When ordered CsPbI0.75Cl2.25 in Pm, monoclinic is calculated with GLLB-SC, the calculated electronic band gap is 4.61 eV.
When Sc2CI2 in P-3m1 (-1.5% biaxial strain in the (0001) plane, other dimensions held) is calculated with rev-vdW-DF2, the calculated electronic band gap is 0.00 eV.